Relaxed structures from a DFT study of Ag on Ta's site at the ⟨100⟩ edge dislocation in Ta (Im-3m)

They can include metastable forms and reference structures, such as a clean host or a free molecule. Learned potentials proposed many of the starting structures, and made any amorphous part.

The host alone in the dipole's cell (Ta408), relaxed in PBEsol:
408
Lattice="28.0768 0 0 0.112 27.8346 2.3206 0 0 9.2825" pbc="T T T"
Ta 19.383 0.775 2.318
Ta 22.782 0.793 2.319
Ta 15.95 0.914 2.319
Ta 26.24 0.953 2.319
Ta 1.74 1.215 2.318
Ta 12.308 1.242 2.317
Ta 5.327 1.472 2.318
Ta 8.729 1.502 2.317
Ta 17.714 3.101 2.318
Ta 21.092 3.052 2.319
Ta 24.468 3.122 2.318
Ta 14.312 3.249 2.318
Ta 27.883 3.274 2.318
Ta 3.347 3.497 2.319
Ta 10.697 3.538 2.317
Ta 7.019 3.828 2.317
Ta 16.106 5.436 2.319
Ta 19.435 5.353 2.319
Ta 22.763 5.365 2.319
Ta 26.097 5.458 2.317
Ta 1.37 5.593 2.318
Ta 12.763 5.572 2.317
Ta 4.778 5.749 2.321
Ta 9.258 5.774 2.313
Ta 17.836 7.697 2.318
Ta 21.106 7.659 2.319
Ta 24.38 7.711 2.319
Ta 14.589 7.81 2.317
Ta 27.635 7.831 2.318
Ta 2.739 8.019 2.318
Ta 11.427 8.005 2.315
Ta 5.71 8.284 2.317
Ta 8.484 8.375 2.314
Ta 19.503 10.005 2.319
Ta 22.727 10.01 2.32
Ta 16.316 10.117 2.317
Ta 25.921 10.127 2.32
Ta 0.963 10.323 2.319
Ta 13.211 10.316 2.317
Ta 4.005 10.595 2.318
Ta 10.188 10.617 2.316
Ta 7.082 10.804 2.316
Ta 21.123 12.34 2.32
Ta 17.958 12.429 2.319
Ta 24.291 12.435 2.32
Ta 14.851 12.637 2.318
Ta 27.404 12.641 2.318
Ta 2.404 12.882 2.318
Ta 11.787 12.89 2.317
Ta 5.515 13.109 2.317
Ta 8.672 13.114 2.316
Ta 19.552 14.721 2.321
Ta 22.709 14.726 2.319
Ta 16.438 14.945 2.32
Ta 25.82 14.953 2.319
Ta 0.821 15.193 2.318
Ta 13.373 15.198 2.319
Ta 3.933 15.399 2.317
Ta 10.266 15.406 2.318
Ta 7.101 15.495 2.316
Ta 21.143 17.031 2.32
Ta 18.036 17.218 2.32
Ta 24.22 17.239 2.318
Ta 15.013 17.519 2.32
Ta 27.261 17.511 2.318
Ta 2.303 17.707 2.317
Ta 11.908 17.718 2.319
Ta 5.497 17.825 2.316
Ta 8.721 17.829 2.318
Ta 19.74 19.46 2.321
Ta 22.514 19.55 2.319
Ta 16.797 19.829 2.322
Ta 25.485 19.815 2.318
Ta 0.589 20.003 2.319
Ta 13.635 20.024 2.319
Ta 3.844 20.123 2.317
Ta 10.388 20.137 2.318
Ta 7.118 20.175 2.317
Ta 18.966 22.061 2.324
Ta 23.445 22.085 2.317
Ta 26.854 22.241 2.319
Ta 15.461 22.262 2.32
Ta 2.127 22.376 2.319
Ta 12.118 22.399 2.318
Ta 5.461 22.47 2.318
Ta 8.789 22.481 2.318
Ta 21.205 24.006 2.319
Ta 17.526 24.297 2.319
Ta 24.877 24.337 2.318
Ta 0.341 24.56 2.318
Ta 13.912 24.586 2.318
Ta 3.756 24.713 2.319
Ta 10.51 24.733 2.318
Ta 7.131 24.783 2.318
Ta 19.494 26.333 2.319
Ta 22.896 26.362 2.319
Ta 15.915 26.592 2.319
Ta 26.484 26.619 2.319
Ta 1.984 26.881 2.318
Ta 12.273 26.921 2.317
Ta 5.442 27.041 2.317
Ta 8.841 27.059 2.318
Ta 17.678 0.828 4.639
Ta 21.081 0.765 4.639
Ta 24.497 0.855 4.64
Ta 14.161 1.058 4.639
Ta 28.016 1.079 4.639
Ta 3.553 1.359 4.638
Ta 10.469 1.425 4.638
Ta 7.043 1.525 4.638
Ta 19.401 3.06 4.639
Ta 22.783 3.075 4.639
Ta 16.022 3.164 4.639
Ta 26.164 3.188 4.639
Ta 1.551 3.376 4.639
Ta 12.562 3.352 4.638
Ta 5.207 3.688 4.639
Ta 8.789 3.801 4.638
Ta 21.099 5.343 4.639
Ta 17.768 5.386 4.64
Ta 24.431 5.407 4.639
Ta 14.436 5.5 4.639
Ta 27.764 5.52 4.638
Ta 11.097 5.628 4.636
Ta 3.053 5.663 4.64
Ta 6.778 5.936 4.645
Ta 16.206 7.748 4.639
Ta 19.47 7.666 4.639
Ta 22.744 7.674 4.64
Ta 26.014 7.767 4.639
Ta 1.161 7.909 4.639
Ta 12.992 7.902 4.636
Ta 4.266 8.111 4.638
Ta 9.918 8.076 4.635
Ta 7.119 8.6 4.636
Ta 17.902 10.046 4.639
Ta 21.115 9.994 4.641
Ta 24.33 10.056 4.641
Ta 14.75 10.207 4.638
Ta 27.495 10.216 4.639
Ta 2.487 10.444 4.639
Ta 11.692 10.442 4.636
Ta 5.509 10.768 4.638
Ta 8.679 10.779 4.637
Ta 19.537 12.363 4.64
Ta 22.71 12.371 4.641
Ta 16.395 12.52 4.639
Ta 25.857 12.526 4.639
Ta 0.867 12.76 4.639
Ta 13.315 12.758 4.638
Ta 3.943 13.016 4.638
Ta 10.246 13.026 4.637
Ta 7.096 13.143 4.637
Ta 21.128 14.691 4.64
Ta 17.978 14.808 4.641
Ta 24.281 14.818 4.639
Ta 14.91 15.076 4.639
Ta 27.358 15.074 4.639
Ta 2.367 15.308 4.638
Ta 11.829 15.315 4.639
Ta 5.514 15.464 4.637
Ta 8.687 15.471 4.638
Ta 19.545 17.056 4.641
Ta 22.715 17.066 4.639
Ta 16.532 17.393 4.641
Ta 25.737 17.39 4.638
Ta 0.729 17.618 4.638
Ta 13.475 17.627 4.64
Ta 3.894 17.779 4.637
Ta 7.109 17.84 4.637
Ta 10.322 17.789 4.639
Ta 21.105 19.235 4.641
Ta 23.958 19.723 4.639
Ta 18.306 19.759 4.642
Ta 15.232 19.933 4.641
Ta 27.063 19.925 4.639
Ta 2.21 20.068 4.639
Ta 12.018 20.086 4.639
Ta 5.48 20.16 4.637
Ta 8.754 20.169 4.638
Ta 21.446 21.899 4.637
Ta 17.127 22.206 4.641
Ta 25.171 22.171 4.639
Ta 0.46 22.314 4.64
Ta 13.788 22.334 4.639
Ta 3.793 22.427 4.639
Ta 10.455 22.448 4.638
Ta 7.124 22.491 4.638
Ta 19.435 24.033 4.64
Ta 23.017 24.146 4.639
Ta 15.662 24.483 4.64
Ta 26.673 24.458 4.639
Ta 2.06 24.646 4.639
Ta 12.202 24.67 4.639
Ta 5.441 24.76 4.639
Ta 8.823 24.774 4.638
Ta 21.181 26.31 4.639
Ta 17.754 26.409 4.64
Ta 24.671 26.475 4.639
Ta 0.208 26.756 4.638
Ta 14.062 26.776 4.639
Ta 3.726 26.979 4.638
Ta 10.546 27.006 4.638
Ta 7.143 27.069 4.638
Ta 19.383 0.775 6.96
Ta 22.782 0.793 6.96
Ta 15.95 0.914 6.96
Ta 26.24 0.953 6.96
Ta 1.74 1.215 6.959
Ta 12.308 1.242 6.959
Ta 5.327 1.472 6.959
Ta 8.729 1.501 6.959
Ta 17.714 3.101 6.96
Ta 21.092 3.052 6.96
Ta 24.468 3.122 6.959
Ta 14.312 3.249 6.96
Ta 27.883 3.274 6.959
Ta 3.347 3.497 6.96
Ta 10.697 3.537 6.958
Ta 7.019 3.828 6.959
Ta 16.106 5.436 6.96
Ta 19.435 5.353 6.96
Ta 22.763 5.365 6.96
Ta 26.097 5.458 6.959
Ta 1.37 5.593 6.959
Ta 12.763 5.572 6.958
Ta 4.778 5.749 6.962
Ta 9.258 5.774 6.954
Ta 17.836 7.697 6.96
Ta 21.106 7.659 6.96
Ta 24.38 7.711 6.96
Ta 14.589 7.81 6.959
Ta 27.635 7.831 6.959
Ta 2.739 8.019 6.96
Ta 11.427 8.005 6.956
Ta 5.71 8.284 6.958
Ta 8.484 8.375 6.956
Ta 19.503 10.005 6.96
Ta 22.727 10.01 6.961
Ta 16.316 10.117 6.959
Ta 25.921 10.127 6.961
Ta 0.963 10.323 6.96
Ta 13.211 10.316 6.958
Ta 4.004 10.595 6.959
Ta 10.188 10.617 6.957
Ta 7.082 10.804 6.958
Ta 21.123 12.34 6.962
Ta 17.958 12.429 6.96
Ta 24.291 12.435 6.961
Ta 14.851 12.637 6.959
Ta 27.404 12.641 6.96
Ta 2.404 12.882 6.959
Ta 11.787 12.89 6.958
Ta 5.515 13.109 6.959
Ta 8.672 13.114 6.957
Ta 19.552 14.721 6.962
Ta 22.71 14.726 6.96
Ta 16.438 14.945 6.961
Ta 25.82 14.952 6.96
Ta 0.821 15.194 6.959
Ta 13.373 15.198 6.96
Ta 3.933 15.399 6.958
Ta 10.266 15.406 6.959
Ta 7.101 15.495 6.957
Ta 21.143 17.031 6.961
Ta 18.036 17.218 6.961
Ta 24.22 17.239 6.96
Ta 15.013 17.519 6.961
Ta 27.261 17.511 6.959
Ta 2.303 17.707 6.958
Ta 11.908 17.718 6.96
Ta 5.497 17.825 6.957
Ta 8.721 17.829 6.959
Ta 19.741 19.461 6.963
Ta 22.515 19.55 6.961
Ta 16.797 19.829 6.963
Ta 25.486 19.815 6.96
Ta 0.589 20.003 6.96
Ta 13.635 20.024 6.96
Ta 3.844 20.123 6.959
Ta 10.388 20.137 6.959
Ta 7.118 20.175 6.959
Ta 18.965 22.061 6.966
Ta 23.446 22.085 6.958
Ta 26.854 22.241 6.96
Ta 15.46 22.262 6.961
Ta 2.127 22.376 6.96
Ta 12.118 22.399 6.959
Ta 5.461 22.47 6.959
Ta 8.789 22.481 6.959
Ta 21.205 24.006 6.96
Ta 17.526 24.297 6.96
Ta 24.877 24.337 6.959
Ta 0.341 24.56 6.96
Ta 13.912 24.586 6.959
Ta 3.756 24.713 6.96
Ta 10.51 24.733 6.959
Ta 7.131 24.783 6.959
Ta 19.494 26.333 6.96
Ta 22.897 26.362 6.96
Ta 15.915 26.592 6.96
Ta 26.484 26.619 6.96
Ta 1.984 26.881 6.959
Ta 12.273 26.921 6.959
Ta 5.442 27.041 6.958
Ta 8.841 27.059 6.959
Ta 17.678 0.828 9.281
Ta 21.081 0.765 9.281
Ta 24.497 0.855 9.281
Ta 14.161 1.058 9.28
Ta 28.016 1.079 9.281
Ta 3.553 1.359 9.28
Ta 10.469 1.425 9.279
Ta 7.043 1.525 9.279
Ta 19.401 3.06 9.281
Ta 22.782 3.075 9.28
Ta 16.022 3.164 9.28
Ta 26.164 3.188 9.28
Ta 1.551 3.376 9.28
Ta 12.562 3.352 9.279
Ta 5.206 3.688 9.28
Ta 8.789 3.801 9.279
Ta 21.099 5.343 9.281
Ta 17.768 5.386 9.281
Ta 24.431 5.407 9.28
Ta 14.436 5.5 9.28
Ta 27.764 5.52 9.279
Ta 11.097 5.628 9.278
Ta 3.053 5.663 9.281
Ta 6.778 5.936 9.286
Ta 16.206 7.748 9.28
Ta 19.47 7.666 9.281
Ta 22.744 7.674 9.282
Ta 26.014 7.767 9.28
Ta 1.161 7.909 9.28
Ta 12.992 7.902 9.278
Ta 4.266 8.111 9.28
Ta 9.918 8.076 9.276
Ta 7.119 8.6 9.278
Ta 17.902 10.046 9.28
Ta 21.115 9.994 9.282
Ta 24.33 10.056 9.282
Ta 14.75 10.207 9.279
Ta 27.495 10.216 9.281
Ta 2.487 10.444 9.281
Ta 11.692 10.442 9.278
Ta 5.509 10.768 9.279
Ta 8.679 10.779 9.278
Ta 19.537 12.363 9.281
Ta 22.71 12.371 9.282
Ta 16.395 12.52 9.28
Ta 25.857 12.526 9.281
Ta 0.867 12.76 9.28
Ta 13.315 12.758 9.28
Ta 3.943 13.016 9.28
Ta 10.246 13.026 9.278
Ta 7.096 13.143 9.278
Ta 21.128 14.691 9.282
Ta 17.978 14.808 9.282
Ta 24.281 14.818 9.281
Ta 14.909 15.076 9.281
Ta 27.357 15.074 9.28
Ta 2.367 15.308 9.279
Ta 11.829 15.315 9.28
Ta 5.514 15.464 9.278
Ta 8.687 15.471 9.279
Ta 19.545 17.056 9.282
Ta 22.715 17.066 9.281
Ta 16.532 17.393 9.282
Ta 25.737 17.39 9.28
Ta 0.729 17.618 9.28
Ta 13.475 17.628 9.281
Ta 3.894 17.779 9.278
Ta 7.109 17.84 9.278
Ta 10.322 17.789 9.28
Ta 21.105 19.235 9.282
Ta 23.958 19.723 9.281
Ta 18.306 19.759 9.283
Ta 15.232 19.933 9.282
Ta 27.063 19.925 9.28
Ta 2.21 20.068 9.28
Ta 12.018 20.086 9.28
Ta 5.48 20.16 9.279
Ta 8.754 20.169 9.28
Ta 21.446 21.899 9.277
Ta 17.127 22.206 9.283
Ta 25.171 22.171 9.28
Ta 0.46 22.314 9.281
Ta 13.788 22.334 9.28
Ta 3.793 22.427 9.28
Ta 10.455 22.448 9.279
Ta 7.125 22.491 9.279
Ta 19.435 24.033 9.281
Ta 23.018 24.146 9.28
Ta 15.662 24.483 9.281
Ta 26.672 24.458 9.28
Ta 2.06 24.646 9.28
Ta 12.202 24.67 9.28
Ta 5.441 24.76 9.28
Ta 8.823 24.774 9.28
Ta 21.181 26.31 9.28
Ta 17.754 26.409 9.281
Ta 24.671 26.475 9.281
Ta 0.208 26.756 9.28
Ta 14.062 26.776 9.28
Ta 3.726 26.979 9.279
Ta 10.546 27.006 9.279
Ta 7.143 27.069 9.279

The defect in the dipole's cell (AgTa407), relaxed in PBEsol with the first 198 atoms held:
408
Lattice="28.0768 0 0 0.112 27.8346 2.3206 0 0 9.2825" pbc="T T T"
Ta 26.24 0.953 2.319
Ta 1.74 1.215 2.318
Ta 12.309 1.242 2.318
Ta 5.327 1.472 2.318
Ta 8.729 1.502 2.318
Ta 17.715 3.101 2.318
Ta 21.093 3.052 2.319
Ta 24.468 3.122 2.318
Ta 14.313 3.249 2.318
Ta 27.883 3.274 2.318
Ta 3.347 3.497 2.319
Ta 10.697 3.538 2.317
Ta 7.019 3.828 2.317
Ta 16.106 5.436 2.319
Ta 19.435 5.353 2.319
Ta 22.764 5.365 2.319
Ta 26.097 5.458 2.318
Ta 1.37 5.593 2.318
Ta 12.763 5.572 2.317
Ta 4.778 5.749 2.321
Ta 9.258 5.774 2.313
Ta 17.836 7.697 2.318
Ta 21.106 7.659 2.319
Ta 24.381 7.711 2.319
Ta 14.589 7.81 2.318
Ta 27.636 7.831 2.318
Ta 2.739 8.019 2.319
Ta 11.427 8.005 2.315
Ta 5.71 8.284 2.317
Ta 8.484 8.375 2.315
Ta 0.963 10.323 2.319
Ta 4.005 10.595 2.318
Ta 10.188 10.617 2.316
Ta 7.082 10.804 2.316
Ta 2.404 12.882 2.318
Ta 5.515 13.109 2.318
Ta 8.672 13.114 2.316
Ta 3.933 15.4 2.317
Ta 7.101 15.495 2.317
Ta 5.497 17.825 2.317
Ta 3.844 20.124 2.318
Ta 7.118 20.176 2.318
Ta 5.461 22.47 2.318
Ta 3.756 24.713 2.319
Ta 7.131 24.783 2.318
Ta 1.984 26.882 2.318
Ta 5.442 27.041 2.318
Ta 8.841 27.06 2.318
Ta 28.016 1.079 4.639
Ta 3.553 1.359 4.638
Ta 10.469 1.425 4.638
Ta 7.043 1.525 4.638
Ta 19.401 3.06 4.639
Ta 22.783 3.075 4.639
Ta 16.023 3.164 4.639
Ta 26.164 3.188 4.639
Ta 1.551 3.376 4.639
Ta 12.562 3.352 4.638
Ta 5.207 3.688 4.639
Ta 8.789 3.801 4.638
Ta 21.1 5.344 4.639
Ta 17.769 5.387 4.64
Ta 24.431 5.407 4.639
Ta 14.436 5.5 4.639
Ta 27.765 5.52 4.638
Ta 11.097 5.629 4.637
Ta 3.053 5.663 4.64
Ta 6.778 5.936 4.645
Ta 16.206 7.748 4.639
Ta 19.47 7.666 4.639
Ta 22.744 7.674 4.64
Ta 26.014 7.767 4.639
Ta 1.161 7.909 4.639
Ta 12.992 7.902 4.637
Ta 4.266 8.111 4.638
Ta 9.918 8.076 4.635
Ta 7.119 8.6 4.637
Ta 27.495 10.216 4.64
Ta 2.487 10.444 4.639
Ta 11.692 10.442 4.636
Ta 5.509 10.768 4.638
Ta 8.679 10.779 4.637
Ta 3.943 13.016 4.638
Ta 7.096 13.143 4.637
Ta 2.367 15.309 4.639
Ta 5.514 15.464 4.637
Ta 8.687 15.472 4.638
Ta 3.894 17.779 4.637
Ta 7.109 17.841 4.638
Ta 5.48 20.161 4.638
Ta 3.793 22.427 4.64
Ta 7.124 22.491 4.639
Ta 2.06 24.647 4.64
Ta 5.441 24.76 4.639
Ta 8.823 24.775 4.639
Ta 0.208 26.756 4.639
Ta 3.726 26.98 4.638
Ta 10.546 27.007 4.639
Ta 7.143 27.07 4.639
Ta 26.24 0.953 6.96
Ta 1.74 1.215 6.959
Ta 12.309 1.242 6.959
Ta 5.327 1.472 6.959
Ta 8.729 1.501 6.959
Ta 17.715 3.101 6.96
Ta 21.093 3.052 6.96
Ta 24.468 3.122 6.959
Ta 14.313 3.249 6.96
Ta 27.883 3.274 6.959
Ta 3.347 3.497 6.96
Ta 10.697 3.538 6.958
Ta 7.019 3.828 6.959
Ta 16.106 5.436 6.96
Ta 19.435 5.353 6.96
Ta 22.764 5.365 6.96
Ta 26.097 5.458 6.959
Ta 1.37 5.593 6.959
Ta 12.763 5.572 6.958
Ta 4.778 5.749 6.962
Ta 9.258 5.774 6.954
Ta 17.836 7.697 6.96
Ta 21.106 7.659 6.961
Ta 24.381 7.711 6.96
Ta 14.589 7.81 6.959
Ta 27.636 7.831 6.959
Ta 2.739 8.019 6.96
Ta 11.427 8.005 6.956
Ta 5.71 8.284 6.958
Ta 8.484 8.375 6.956
Ta 0.963 10.323 6.96
Ta 4.005 10.595 6.959
Ta 10.188 10.617 6.957
Ta 7.082 10.804 6.958
Ta 2.404 12.882 6.959
Ta 5.515 13.109 6.959
Ta 8.672 13.114 6.957
Ta 3.933 15.4 6.958
Ta 7.101 15.495 6.958
Ta 5.497 17.825 6.958
Ta 3.844 20.124 6.959
Ta 7.118 20.176 6.959
Ta 5.461 22.47 6.96
Ta 3.756 24.713 6.96
Ta 7.131 24.783 6.959
Ta 1.984 26.882 6.959
Ta 5.442 27.041 6.959
Ta 8.841 27.06 6.96
Ta 28.016 1.079 9.28
Ta 3.553 1.359 9.279
Ta 10.469 1.425 9.279
Ta 7.043 1.525 9.279
Ta 19.401 3.06 9.28
Ta 22.783 3.075 9.28
Ta 16.023 3.164 9.28
Ta 26.164 3.188 9.28
Ta 1.551 3.376 9.28
Ta 12.562 3.352 9.279
Ta 5.206 3.688 9.28
Ta 8.789 3.801 9.279
Ta 21.1 5.343 9.28
Ta 17.769 5.387 9.281
Ta 24.431 5.407 9.279
Ta 14.436 5.5 9.28
Ta 27.765 5.52 9.279
Ta 11.097 5.629 9.277
Ta 3.053 5.663 9.281
Ta 6.778 5.936 9.285
Ta 16.206 7.748 9.28
Ta 19.47 7.666 9.28
Ta 22.744 7.674 9.281
Ta 26.014 7.767 9.28
Ta 1.161 7.909 9.28
Ta 12.992 7.902 9.277
Ta 4.266 8.111 9.279
Ta 9.918 8.076 9.276
Ta 7.119 8.6 9.277
Ta 27.495 10.216 9.28
Ta 2.487 10.444 9.28
Ta 11.692 10.442 9.277
Ta 5.509 10.768 9.279
Ta 8.679 10.779 9.277
Ta 3.943 13.016 9.279
Ta 7.096 13.143 9.278
Ta 2.367 15.309 9.279
Ta 5.514 15.464 9.278
Ta 8.687 15.472 9.279
Ta 3.894 17.779 9.278
Ta 7.109 17.841 9.278
Ta 5.48 20.161 9.279
Ta 3.793 22.427 9.28
Ta 7.125 22.491 9.279
Ta 2.06 24.647 9.28
Ta 5.441 24.76 9.28
Ta 8.823 24.775 9.28
Ta 0.208 26.756 9.28
Ta 3.726 26.98 9.279
Ta 10.546 27.007 9.279
Ta 7.143 27.07 9.279
Ta 19.384 0.772 2.318
Ta 22.779 0.792 2.318
Ta 15.954 0.911 2.318
Ta 19.505 10.005 2.319
Ta 22.729 10.012 2.32
Ta 16.316 10.113 2.317
Ta 25.921 10.128 2.32
Ta 13.21 10.313 2.317
Ta 21.124 12.344 2.32
Ta 17.961 12.421 2.319
Ta 24.292 12.439 2.32
Ta 14.847 12.627 2.318
Ta 27.403 12.643 2.318
Ta 11.783 12.888 2.317
Ta 19.552 14.714 2.319
Ta 22.72 14.726 2.319
Ta 16.415 14.903 2.319
Ta 25.815 14.963 2.319
Ta 0.818 15.192 2.318
Ta 13.37 15.2 2.319
Ta 10.265 15.407 2.317
Ta 21.165 16.989 2.319
Ta 17.976 17.138 2.321
Ta 24.203 17.264 2.318
Ta 15.013 17.519 2.319
Ta 27.259 17.509 2.318
Ta 2.304 17.705 2.317
Ta 11.904 17.716 2.319
Ta 8.718 17.83 2.318
Ag 19.622 19.279 2.319
Ta 22.447 19.566 2.319
Ta 16.775 19.808 2.321
Ta 25.494 19.819 2.319
Ta 0.594 19.998 2.319
Ta 13.616 20.023 2.319
Ta 10.387 20.137 2.318
Ta 19.064 21.971 2.325
Ta 23.426 22.069 2.317
Ta 26.862 22.238 2.319
Ta 15.458 22.252 2.32
Ta 2.131 22.376 2.319
Ta 12.113 22.402 2.319
Ta 8.787 22.483 2.317
Ta 21.206 23.984 2.319
Ta 17.569 24.263 2.319
Ta 24.876 24.323 2.318
Ta 0.345 24.56 2.319
Ta 13.908 24.588 2.318
Ta 10.509 24.735 2.318
Ta 19.502 26.318 2.319
Ta 22.888 26.352 2.319
Ta 15.933 26.573 2.319
Ta 26.487 26.621 2.319
Ta 12.272 26.924 2.317
Ta 17.683 0.822 4.639
Ta 21.079 0.762 4.639
Ta 24.494 0.857 4.64
Ta 14.163 1.058 4.639
Ta 17.904 10.045 4.638
Ta 21.116 9.996 4.64
Ta 24.33 10.058 4.641
Ta 14.75 10.205 4.639
Ta 19.54 12.366 4.643
Ta 22.71 12.378 4.644
Ta 16.397 12.515 4.641
Ta 25.855 12.531 4.64
Ta 0.866 12.761 4.639
Ta 13.314 12.756 4.64
Ta 10.244 13.026 4.637
Ta 21.131 14.711 4.635
Ta 17.982 14.812 4.637
Ta 24.274 14.83 4.643
Ta 14.903 15.07 4.648
Ta 27.351 15.075 4.64
Ta 11.826 15.315 4.639
Ta 19.545 17.068 4.646
Ta 22.691 17.104 4.636
Ta 16.542 17.391 4.643
Ta 25.727 17.392 4.633
Ta 0.727 17.615 4.639
Ta 13.469 17.622 4.638
Ta 10.318 17.79 4.639
Ta 21.063 19.295 4.62
Ta 23.946 19.72 4.616
Ta 15.229 19.925 4.636
Ta 27.064 19.921 4.634
Ta 2.213 20.065 4.639
Ta 12.016 20.086 4.638
Ta 8.753 20.169 4.639
Ta 17.13 22.195 4.606
Ta 25.185 22.163 4.635
Ta 0.466 22.312 4.638
Ta 13.786 22.334 4.636
Ta 10.455 22.45 4.638
Ta 19.442 24.003 4.623
Ta 23.047 24.161 4.626
Ta 15.665 24.481 4.631
Ta 26.679 24.458 4.635
Ta 12.203 24.671 4.638
Ta 21.176 26.302 4.65
Ta 17.765 26.397 4.636
Ta 24.678 26.482 4.635
Ta 14.065 26.777 4.634
Ta 18.271 19.766 4.66
Ta 21.532 21.912 4.831
Ta 19.384 0.772 6.96
Ta 22.779 0.792 6.963
Ta 15.954 0.911 6.96
Ta 19.506 10.01 6.96
Ta 22.726 10.016 6.961
Ta 16.319 10.118 6.958
Ta 25.92 10.128 6.961
Ta 13.21 10.315 6.958
Ta 17.961 12.433 6.96
Ta 21.124 12.353 6.961
Ta 24.289 12.443 6.962
Ta 14.855 12.636 6.959
Ta 27.4 12.642 6.96
Ta 11.784 12.888 6.958
Ta 19.556 14.732 6.961
Ta 22.7 14.746 6.959
Ta 16.445 14.945 6.96
Ta 25.812 14.954 6.961
Ta 0.817 15.195 6.959
Ta 13.372 15.191 6.959
Ta 10.263 15.406 6.959
Ta 21.135 17.076 6.961
Ta 18.047 17.243 6.96
Ta 24.211 17.244 6.96
Ta 15.005 17.503 6.96
Ta 27.25 17.508 6.96
Ta 2.301 17.707 6.958
Ta 11.908 17.716 6.96
Ta 8.721 17.831 6.959
Ta 19.752 19.526 6.961
Ta 22.538 19.57 6.96
Ta 16.768 19.826 6.963
Ta 25.493 19.81 6.96
Ta 0.588 19.997 6.96
Ta 13.632 20.021 6.961
Ta 10.391 20.139 6.96
Ta 18.905 22.078 6.966
Ta 23.538 22.086 6.96
Ta 26.868 22.237 6.96
Ta 15.454 22.265 6.961
Ta 2.126 22.375 6.96
Ta 12.121 22.4 6.959
Ta 8.792 22.482 6.959
Ta 21.22 24.017 6.961
Ta 17.498 24.303 6.961
Ta 24.913 24.357 6.959
Ta 0.345 24.562 6.959
Ta 13.919 24.582 6.959
Ta 10.511 24.734 6.96
Ta 19.487 26.326 6.96
Ta 22.909 26.365 6.96
Ta 15.912 26.593 6.96
Ta 26.492 26.627 6.96
Ta 12.278 26.92 6.959
Ta 21.531 21.913 9.087
Ta 17.679 0.824 9.281
Ta 21.078 0.76 9.281
Ta 24.495 0.854 9.281
Ta 14.17 1.054 9.28
Ta 17.904 10.045 9.28
Ta 21.116 9.995 9.282
Ta 24.33 10.058 9.282
Ta 14.75 10.204 9.279
Ta 19.54 12.367 9.278
Ta 22.71 12.378 9.28
Ta 16.396 12.515 9.277
Ta 25.855 12.53 9.28
Ta 0.866 12.761 9.28
Ta 13.313 12.756 9.277
Ta 10.244 13.026 9.277
Ta 21.131 14.711 9.287
Ta 17.981 14.812 9.284
Ta 24.274 14.831 9.276
Ta 14.903 15.069 9.272
Ta 27.352 15.076 9.28
Ta 11.827 15.315 9.279
Ta 19.544 17.068 9.276
Ta 22.691 17.105 9.283
Ta 16.544 17.392 9.279
Ta 25.727 17.392 9.286
Ta 0.729 17.615 9.28
Ta 13.469 17.622 9.281
Ta 10.318 17.789 9.279
Ta 21.063 19.295 9.3
Ta 23.947 19.72 9.304
Ta 18.271 19.769 9.264
Ta 15.23 19.925 9.287
Ta 27.064 19.921 9.286
Ta 2.213 20.065 9.279
Ta 12.015 20.085 9.281
Ta 8.753 20.17 9.279
Ta 17.128 22.195 9.318
Ta 25.185 22.163 9.284
Ta 0.466 22.312 9.283
Ta 13.787 22.334 9.284
Ta 10.455 22.45 9.279
Ta 19.44 24.003 9.3
Ta 23.046 24.161 9.293
Ta 15.664 24.481 9.29
Ta 26.679 24.458 9.284
Ta 12.203 24.671 9.28
Ta 21.176 26.302 9.27
Ta 17.764 26.397 9.284
Ta 24.679 26.482 9.286
Ta 14.065 26.776 9.284
